First-principles data

optB88-vdW predicts that W₃Mo₂Si₁₀ in No. 69 (shear strain of +1.2% between the [100] and [001] directions) has a N(E) within ~0.4 eV of EF of 0.115 states/eV per atom. WC predicts that TiNb₅CN₅ in No. 156 (pressure: 8 GPa) has a N(E) within ~0.4 eV of EF of 0.423 states/eV per atom. MS2 gives Sn4Ge9Si3 in P3m1 a N(E) within ~0.4 eV of EF of 0.099 states/eV per atom. GGA-PBEsol predicts that PdNi₆CuIn₄ in No. 25 has a N(E) within ~0.4 eV of EF of 0.726 states/eV per atom. WC predicts that TiCoSi in Pnma (+3% uniaxial strain along [010]) has a N(E) within ~0.4 eV of EF of 0.819 states/eV per atom. GGA-PBE gives Ga₂Al₂PN₃ in No. 25 a N(E) within ~0.4 eV of EF of 0.037 states/eV per atom and an E − E(Fmm2 ordering) of -8.912 meV per atom. GGA-PBE predicts that Sn₂Si₅ in No. 160 has a N(E) within ~0.4 eV of EF of 0.124 states/eV per atom. WC gives HfTi₃Si₈ in No. 21 (+2% biaxial strain parallel to (001)) a N(E) within ~0.4 eV of EF of 0.356 states/eV per atom.